DFT results

With RPBE//rev-vdW-DF2, we obtain for the reaction HCOOH* → HCOO* + H* on Ru(10-15) precovered with 1.2 dmbd per nm² (1.69 nm² cell, dmbd: 2,3-dimethylbutadiene) (remark: the clean surface's cell may differ in width) an energy of the transition state less that on the clean surface, both relative to the gas of -0.04 eV.
Calculations on a near-interface Ge dangling bond with two Si and one Ge back-bonds at SiO2 on strain-relaxed Si0.25Ge0.75(001) (0.9 Å into the Si0.25Ge0.75 from interface 1, total charge 0, reaction: Ge-H + HF → Ge-F + H2) with r2SCAN (remark: one path at one site in one model; an end point may not be fully relaxed; only H's modes are counted; not checked against measurements) yield a zero-point correction to the forward barrier (with hydrogen) of -0.148 eV, a zero-point correction to the forward barrier (with deuterium) of -0.105 eV, a zero-point correction to the reverse barrier (with hydrogen) of -0.065 eV, a zero-point correction to the reverse barrier (with deuterium) of -0.046 eV, a zero-point correction to the reaction energy (with hydrogen) of -0.083 eV and a zero-point correction to the reaction energy (with deuterium) of -0.059 eV.
With r2SCAN, we obtain for an O atom (bonded to 1 In and 2 Ga; 3.59 Å from the defect) at interstitial H (charge +1; as a hydroxyl; nearest metals Ga at 2.3 Å, Ga at 2.6 Å, In at 2.7 Å, Zn at 3.0 Å and Ga at 3.2 Å) in a-InGaZnO (In:Ga:Zn = 1:4:1) (remark: not checked against measurements; a learned potential made the glass; without the cell's charged background, about 0.2 eV higher per unit of positive charge; with the core hole its sign may differ) an initial-state O 1s binding-energy shift (relative to its element's mean in the defect-free film) of -0.33 eV and an initial-state O 1s binding-energy shift (relative to the same atom without the defect) of 0.16 eV.
Calculations on Al(C2H5)2Cl adsorbed on Al3Sc(111) exposing both Al and Sc atoms with rev-vdW-DF2 (remark: this method missed its lab check on binding energies) yield a harmonic free energy of adsorption at 10 Pa (300 °C) of -0.11 eV and a harmonic free energy of adsorption at 10 Pa (400 °C) of 0.16 eV.
Calculations on the aqueous cleavage of the Ge-Si bond of GeH(OH)2-SiH3 (a cluster model of SiGe) by F⁻ with NH4⁺ (3 further explicit waters, etchant at 1 mol/L, its parts already together, associative path) with ωB97M-V/SMD//B3LYP-D4 (remark: this method missed its lab check) yield an electronic energy of the reactant complex relative to the separated reactants of -50.5 kJ/mol, an electronic energy of the first transition state relative to the separated reactants (Ge-F forms) of -24.1 kJ/mol, an electronic energy of the first intermediate relative to the separated reactants (adduct) of -37.5 kJ/mol, an electronic energy of the second transition state relative to the separated reactants (Ge-Si breaks) of 74.7 kJ/mol, an electronic energy of the second intermediate relative to the separated reactants (with the bond broken and a new group on the center) of 67.0 kJ/mol and an electronic energy of the third transition state relative to the separated reactants (H transfer) of 77.7 kJ/mol.
Calculations on an O atom (of a hydroxyl; neighbours Ga at 1.97 Å (which has 4 O), Ga at 1.98 Å (5 O), In at 2.42 Å (6 O); H at 0.998 Å; 1.0 Å from the defect) at interstitial H (charge -1; as a hydroxyl; nearest metals Ga at 2.3 Å, Ga at 2.5 Å, Ga at 2.5 Å, Ga at 2.6 Å and In at 3.0 Å) in indium gallium oxide (amorphous, 1 In per 2 Ga) with r2SCAN ΔSCF (remark: a learned potential made the glass; metals trap two of the electrons, and in HSE06 such forms are almost never as stable as charge +1; includes a lasting rearrangement of the glass; without the cell's charged background, about 0.2 eV higher per unit of positive charge) yield a core-level O 1s binding-energy shift (relative to its element's mean in the defect-free film) of 2.13 eV.
Calculations on substitutional C on the O site next to substitutional Ta on the Hf site (CO–TaHf) in monoclinic HfO2 in P2_1/c, no. 14 (ground-state structure at each charge state q) with r2SCAN (remark: not checked against measurements) yield a relaxation volume (charge -1, Fermi level at the valence band top) of 3.3 Å³, a relaxation volume (charge -1, Fermi level at the conduction band bottom) of 2.5 Å³, a slope of the formation energy with tensile biaxial strain in the (001) plane (charge -1, Fermi level at the valence band top) of -20 meV/% and a slope of the formation energy with tensile strain under uniaxial stress along [100] (charge -1, Fermi level at the valence band top) of -56 meV/%.
Calculations on the band of the rock of CH3 bonded to N (mixed with the antisymmetric deformation of CH3 bonded to N; the highest in wavenumber of 3 such; 2 modes per cell) at the reacting site after the step O-Mo(NMe2)3* → O-MoH(NMe2)2* + MeN=CH2 (earlier: Mo(NMe2)4 binds at O-H and loses NMe2 as HNMe2) on hydroxylated α-cristobalite SiO2(101) (single silanols, 4.9 OH/nm²) (cell covering 1.6 square nanometres) with r2SCAN+rVV10 (remark: not checked against measurements; the product may have lower forms) yield an infrared intensity (per cell, field normal to the surface) of 5.1 km/mol.
Calculations on one excess Ti atom in hydrogenated a-SiN at 20 at.% H (averaged over cells with only the lowest-energy site of each counted) with r2SCAN+rVV10 on r2SCAN geometries (remark: not checked against measurements; the glass is a bond-switching model; inside a band) yield a transition level above valence band (+4/+3) of -0.54 eV.
Calculations on In migration by the vacancy mechanism in ZrB2 in P6/mmm (on Zr's site, paired with a vacancy of Zr) with optB86b-vdW on r2SCAN geometries (remark: not checked against measurements; may not be converged with the cell's size) yield a solute-vacancy binding energy (positive if they attract) of 0.15 eV.
Calculations on a Si-on-C antisite defect next to an interstitial F atom (Si_C–F_i) in 4H-SiC (C site with quasi-cubic stacking, spin magnetic moments of 1 μB in the +2 charge state and 0 μB in the +1 charge state, with the +2 state in a metastable atomic configuration) with HSE06 (remark: one charge is never the lowest (negative U)) yield a transition level above valence band (+2/+1) of 0.10 eV and a transition level below conduction band (+2/+1) of 3.04 eV.
Calculations on Al(C2H5)I* → Al(C2H5)* + I* on θ-CuAl2(101) (Al/Cu-terminated) with harmonic transition-state theory on r2SCAN+rVV10//rev-vdW-DF2 (remark: the same calculation in rev-vdW-DF2 missed its lab check on barriers) yield a log10 of the forward rate constant in s⁻¹ (200 °C) of 10.3, a log10 of the forward rate constant in s⁻¹ (300 °C) of 10.6, a log10 of the forward rate constant in s⁻¹ (400 °C) of 10.9 and a log10 of the backward rate constant in s⁻¹ (300 °C, per site at unit coverages) of 8.1.